CaHfNP (R3m, No. 160) was studied in PET-OMAD-S (machine-learned potential), where its heat of formation equals -1.39 eV per atom.